First-principles data

| Compound | Symmetry | Functional | Computed smallest valence-to-conduction band gap at the same k-point [eV] |
|---|---|---|---|
| rhombohedral Ag3SSe3Ta | No. 160 | DD-RSH-CAM | 3.716 |
| trigonal HfO6Pd2 | No. 162 | LDA | 1.241 |